First-principles data

CaTiVCoCu (space group Imma)
functional: DFT-r2SCAN
remark: the magnetic order is undecided
magnetic moment per atom: 0.0 μ_B/atom

Bi3Se2S2 (space group C2/m)
functional: r2SCAN+rVV10
magnetic moment per atom: 0.0 μ_B/atom

triclinic Mn$_6$UO$_{12}$ (space group P$\bar{1}$)
functional: DFT-r2SCAN
magnetic moment per atom: 0.4 μ_B/atom

cubic Bi$_2$O$_3$ (bismuth oxide) (space group I$\bar{4}$3d)
functional: DFT-r2SCAN
magnetic moment per atom: 0.0 μ_B/atom